Q: What does r2SCAN give for Zr15AuO32 (I-42m)?
A: The cell volume per atom is 11.3 Å³/atom.